First-principles data

Compound & System & Method & Remark & Interface N replacement energy vs. the stoichiometric interface and N$_2$ and O$_2$ at 0 K (uncorrected) [eV per N replaced] \\
\hline
short-circuited Mo(110)/wurtzite Al$_{0.67}$Sc$_{0.33}$N(0001)/Mo(110) capacitor & 8 cation planes thick, ordered alloy with zigzag chains of the rarer cation, bcc Mo strained to fit the film, abrupt single-domain model, with 1/3 N removed and 1/3 O added for each outermost cation at its top interface, polarized toward the top interface & PBEsol with a finer k-mesh on r2SCAN+rVV10 geometries & not checked against measurements; includes any change in the interface's reconstruction & -2.94 \\